Relaxed structures from a DFT study of interstitial H at the metastable form of the coincidence interface of Al-terminated θ-CuAl2(001) with Ta-terminated WC-type TaN(0001)

They can include metastable forms and reference structures, such as a clean host or a free molecule. Learned potentials proposed many of the starting structures, and made any amorphous part.

A slab (Al62Cu31HN45Ta60), relaxed in r2SCAN with the first 48 atoms held:
199
Lattice="6.0007 6.0007 0 -12.0015 6.0007 0 0 0 35.87" pbc="T T F"
N 1.967 2.003 13.746
N -9.244 5.205 13.701
N -1.64 5.608 13.749
N 5.959 5.995 13.748
N -4.458 6.418 13.737
N -7.236 7.208 13.728
N -5.248 9.198 13.729
N -0.849 2.811 13.8
N -3.647 3.6 13.75
N 3.955 4.006 13.758
N -6.449 4.395 13.77
N 1.171 4.793 13.791
N 3.167 6.791 13.792
N 0.359 7.603 13.777
N -2.434 8.411 13.771
Ta -2.058 4.021 15.233
Ta -4.83 4.807 15.187
Ta -7.667 5.622 15.172
Ta -0.032 5.969 15.22
Ta -10.415 6.375 15.155
Ta -2.847 6.792 15.186
Ta 1.994 7.993 15.224
Ta -8.406 8.381 15.191
Ta -3.663 9.628 15.174
Ta -6.42 10.367 15.196
Ta -1.217 1.165 15.271
Ta 0.796 3.179 15.269
Ta 2.786 5.175 15.32
Ta -5.641 7.603 15.251
Ta -0.816 8.777 15.311
Cu -6.507 4.689 17.241
Cu -2.725 8.471 17.238
Cu -9.609 7.434 17.337
Cu -5.468 11.582 17.341
Cu -2.266 2.542 17.418
Cu -0.575 4.23 17.422
Al -4.4 3.554 17.631
Al -8.997 4.958 17.6
Al -4.42 6.395 17.588
Al -1.588 6.365 17.612
Al 1.157 6.792 17.597
Al -7.696 9.639 17.56
Al -7.13 7.01 17.697
Al -5.054 9.099 17.7
Al 0.059 1.906 17.804
Al 1.781 4.058 17.799
Al 3.898 6.176 17.794
Al -0.806 8.773 18.719
Ta -1.244 1.205 6.514
Ta 0.756 3.206 6.514
Ta -2.041 4.003 6.514
Ta -4.841 4.802 6.507
Ta 2.757 5.206 6.514
Ta -7.642 5.603 6.5
Ta -0.041 6.003 6.515
Ta -10.445 6.406 6.503
Ta -2.84 6.802 6.507
Ta -5.642 7.604 6.5
Ta 1.959 8.003 6.515
Ta -8.445 8.406 6.504
Ta -0.84 8.802 6.508
Ta -3.642 9.604 6.5
Ta -6.445 10.406 6.504
N 1.955 2.007 7.98
N -0.843 2.805 7.99
N -3.642 3.602 7.987
N 3.955 4.007 7.981
N -6.442 4.402 7.979
N 1.157 4.805 7.99
N -9.245 5.205 7.973
N -1.641 5.603 7.987
N 5.955 6.007 7.98
N -4.442 6.403 7.978
N 3.157 6.805 7.99
N -7.245 7.206 7.973
N 0.358 7.604 7.988
N -2.441 8.404 7.979
N -5.245 9.206 7.974
Ta -1.239 1.199 9.416
Ta 0.762 3.2 9.416
Ta -2.037 3.998 9.415
Ta -4.837 4.797 9.405
Ta 2.762 5.2 9.417
Ta -7.637 5.598 9.396
Ta -0.036 5.998 9.416
Ta -10.44 6.4 9.399
Ta -2.836 6.798 9.405
Ta -5.637 7.599 9.397
Ta 1.964 7.998 9.416
Ta -8.439 8.401 9.401
Ta -0.836 8.798 9.409
Ta -3.637 9.599 9.396
Ta -6.439 10.401 9.402
N -9.241 5.201 10.846
N 1.957 2.007 10.859
N -0.841 2.802 10.879
N -3.64 3.599 10.87
N 3.957 4.005 10.863
N -6.441 4.398 10.861
N 1.161 4.802 10.88
N -1.638 5.602 10.87
N 5.955 6.005 10.86
N -4.441 6.402 10.858
N 3.16 6.801 10.881
N -7.241 7.203 10.851
N 0.36 7.602 10.875
N -2.436 8.402 10.861
N -5.242 9.202 10.851
Ta -1.239 1.201 12.337
Ta 0.761 3.2 12.337
Ta -2.037 3.999 12.325
Ta -4.84 4.798 12.311
Ta 2.763 5.2 12.34
Ta -7.637 5.597 12.295
Ta -0.035 6 12.329
Ta -10.441 6.402 12.293
Ta -2.836 6.801 12.311
Ta -5.639 7.6 12.303
Ta 1.962 7.997 12.33
Ta -8.439 8.402 12.305
Ta -0.837 8.799 12.333
Ta -3.636 9.598 12.295
Ta -6.441 10.4 12.306
Cu -3.438 1.908 19.348
Cu 0.055 5.403 19.34
Cu -8.825 8.34 19.328
Cu -6.385 10.79 19.34
Cu -5.909 5.176 19.43
Cu -3.234 7.897 19.43
Al -1.91 3.868 19.829
Al -10.273 6.226 19.882
Al -1.17 1.05 20.393
Al 0.886 3.097 20.375
Al -8.313 4.277 20.575
Al -7.09 7.099 20.626
Al -5.172 9.037 20.634
Al -5.166 3.07 20.745
Al -3.858 5.818 20.703
Al 1.921 6.04 20.742
Al -1.128 7.121 20.726
Al 3.757 4.189 20.751
Cu -3.098 2.14 21.722
Cu -0.202 5.038 21.677
Cu -9.199 7.998 21.666
Cu -6.084 11.123 21.716
Cu -6.132 5.107 21.783
Cu -3.156 8.109 21.777
Al 0.8 1.125 22.909
Al -1.088 3.03 22.905
Al 1.88 4.103 22.902
Al -1.112 9.075 22.944
Al -4.08 4.139 23.04
Al -8.186 6.021 22.983
Al -2.214 6.041 23.011
Al 3.845 6.087 22.956
Al -5.185 7.136 22.953
Al 0.814 7.164 22.975
Al -7.11 9.039 22.954
Al -4.109 10.142 23.001
Cu -0.154 5.094 24.069
Cu -9.163 8.061 24.081
Cu -3.121 2.093 24.179
Cu -6.131 5.097 24.183
Cu -3.166 8.098 24.163
Cu -6.174 11.089 24.165
Al 0.78 3.041 25.221
Al 1.9 6.037 25.241
Al -2.166 4.124 25.304
Al 3.741 4.099 25.265
Al -8.203 4.15 25.273
Al -10.148 5.999 25.291
Al -4.077 6.053 25.343
Al -7.118 7.141 25.336
Al -1.061 7.181 25.262
Al -1.109 1.128 25.41
Al -5.167 3.053 25.357
Al -5.212 9.061 25.382
Cu -0.112 5.104 26.519
Cu -9.223 7.988 26.511
Cu -3.15 8.128 26.593
Cu -6.228 11.052 26.617
Cu -3.092 2.036 26.749
Cu -6.122 5.115 26.651
Al -8.294 5.822 27.494
Al 0.685 7.242 27.504
Al -4.013 4.239 27.556
Al 3.18 5.572 27.61
Al -2.126 6.13 27.552
Al -5.246 7.224 27.563
Al -7.374 9.006 27.645
Al -1.142 9.085 27.597
Al -1.335 3.496 27.84
Al 1.447 3.607 27.795
Al -10.77 6.766 27.893
Al -4.228 9.961 27.93
Cu -1.101 1.149 28.073
Al -6.524 11.091 29.182
Al -5.8 8.699 29.73
H -5.835 7.89 31.095
